Calculated properties

At the PBE+U level, Cr2MnO6Sb (No. 146) shows a highest spin moment of any atom of 4.590 μB.